BN (F-43m), C on B's site next to Mg on B's site, charge +1, spin 1/2, about Cs symmetry, nucleus: B with 4 N at 1.52 to 1.57 Å, 1.52 Å from the atom with the most spin by r2SCAN on HSE06 geometries => ¹¹B quadrupolar coupling constant CQ 0.30 MHz, net spin within the atom's Voronoi cell -0.005 electrons